| Crystal | Space group | System | Functional | Electronic DOS in a window of about ±0.4 eV centered on the Fermi energy [states/eV per atom] |
|---|---|---|---|---|
| Ti3TaAl2C2 | P3m1 | substitutional boron impurity at the carbon site (B_C) (next to 6 Ti), 25% B-doped | SG4 | 0.479 |